At the DFT-r2SCAN level, trigonal PdBiSbO6 [P312] shows a vib. free energy (50 K) of 67 meV atom⁻¹, a vib. free energy (100 K) of 65 meV atom⁻¹, a vib. free energy (200 K) of 55 meV atom⁻¹, a vib. free energy (298 K) of 38 meV atom⁻¹, a vib. free energy (600 K) of -51 meV atom⁻¹ and a vib. free energy (1000 K) of -223 meV atom⁻¹.
According to r²SCAN+U, monoclinic W2Mg4O9 [C2/c] has a first moment of the normalized magnesium partial phonon density of states of 322 cm-1, a first moment of the normalized tungsten partial phonon density of states of 183 cm-1 and a first moment of the normalized oxygen partial phonon density of states of 458 cm-1.
At the DFT-r2SCAN level, orthorhombic AgMgCa [Pnma] shows a λ_ep of 0.24, a proportion of the total e-ph coupling strength λ carried by the three lowest-lying branches of 21 %, a superconducting T_c of 0.00 K, a T_c (anisotropic) of 0.00 K, an electronic specific heat coefficient γ including electron-phonon enhancement of 4.5 mJ/(K² mol of formula units) and a spin-summed Fermi-level DOS of 0.51 per eV per atom.
At the DFT-r2SCAN level, GaMo2C MAX phase shows a (1/ρ)(dρ/dT) at 300 K of 0.39 % per K, a specific electrical resistance at 77 K of 4.4 micro-ohm cm, an electrical resistivity ρ at 300 K of a 8 nm wire oriented along the most favourable of the three axes of 33 micro-ohm cm, an electronic mean free path λ at T = 300 K weighted by contribution to the current of 3.2 nm, a Drude relaxation time at 300 K of 5.6 fs and an electronic thermal conductivity κ_e at 300 K estimated using the Wiedemann-Franz law of 23 W m-1 K-1.